First-principles data

In the lab, bulk CdSe (hexagonal, P63mc) shows a band gap of 1.75 eV. Within BLYP+D3(BJ), wurtzite CdSe(11-20) surface (8.6 Å thick film) is found to have a calculated minimum direct energy gap of 1.650 eV.